Calculated properties

| formula | space group | case | functional | remark | result | experimental value |
|---|---|---|---|---|---|---|
| C₆H₆O₄ | P2₁, No. 4 | at 2 GPa | r2SCAN+D3(BJ) | - | harmonic average of the effective mass of holes over crystal directions 2.760 m0 | - |
| americium dioxide (AmO₂) | I4₁/amd, No. 141 | - | WC | - | maximum atom-resolved spin moment 4.956 μ_B | - |
| Ca2FeNi3P4 | P-4m2 | - | r²SCAN | not the ground state; doubtful: it includes the strain energy of another functional's geometry | formation energy from the elements -0.82 eV/atom | - |
| BTe | Fmm2, No. 42 | - | vdW-DF-C09 | - | average volume per atom 21.1 A^3/atom | - |
| intermetallic Co₅Pd₃ | R3m, No. 160 | - | EAM (force field) | - | bulk modulus B0 183 GPa | - |
| FeIr3 | Pm-3m | +0.8% uniaxial strain along [001] | PBEsol | - | D_calc 19.56 g/cm^3; mean nearest-neighbour distance 2.658 Å; shortest center-to-vertex distance in the Fe coordination polyhedron 2.658 Å; distance from iron to the furthest atom in its first coordination sphere 2.672 Å; average lateral strain -0.248 % | unstrained FeIr3 (chengdeite, Pm-3m): density = 19.3 g/cm³ (X-ray density) |
| zirconium vanadium nickel silicide (ZrV₂NiSi₂) | R-3m, No. 166 | - | SevenNet-l3i5 (machine-learned potential) | doubtful: it relaxed to a cell whose proportions differ from the given one's by over 8% | stiffness matrix element C11 93.26 GPa; stiffness matrix element C12 120.1 GPa; stiffness matrix element C13 117.6 GPa; stiffness matrix element C33 174.2 GPa; stiffness matrix element C44 86.44 GPa | - |
| Hf2SnSe4Te2 | C2/m | - | r2SCAN+D3(BJ) | - | D_calc 6.904 g/cm^3; mean nearest-neighbour distance 2.712 Å; cell length a 14.97 Å; unit-cell parameter b 3.829 Å; c 9.140 Å; cell angle beta (conventional cell) 106.0 degrees | - |
| CdLi₂SiTe₄ | I-42m, No. 121 | - | vdW-DF-cx | without LO-TO splitting | highest optical phonon frequency at Γ 374 cm^-1 | - |
| magnesium zinc telluride (MgZn₂Te₃) | P-3m1, No. 164 | - | r²SCAN | - | formation energy from the elements -0.46 eV/atom | - |
| C₁₀H₁₅N₃S₈ | P1, No. 1 | - | HSE06+D3 | - | average volume per atom 13.0 A^3/atom | - |
| intermetallic NbCo₃NiAg | R3m, No. 160 | - | r²SCAN | - | cell length a 4.700 Å; c 12.00 Å; D_calc 9.469 g/cm^3; mean nearest-neighbour distance 2.485 Å; shortest center-to-vertex distance in the Ni coordination polyhedron 2.408 Å; distance from nickel to the furthest atom in its first coordination sphere 2.425 Å | - |
| L12 Cu₃Al | - | - | PBEsol | - | formation energy from the elements -0.19 eV/atom | Cu3Al (phase not stated): formation enthalpy = -16.8 kcal/mol (298 K) |
| C10H10Cl4N2Pt | C2/m | at 1.5 GPa | rVV10 | without LO-TO splitting | highest optical phonon frequency at Γ 3164 cm^-1 | - |
| intermetallic CaLa₂Zn₆ | P6/mmm, No. 191 | +1.5% uniaxial strain along [0001] | r²SCAN | - | average lateral strain -0.355 % | - |
| Zr₃NiGe₂Si₂ | Pmm2, No. 25 | at 20 GPa | r²SCAN | - | average volume per atom 15.2 A^3/atom | - |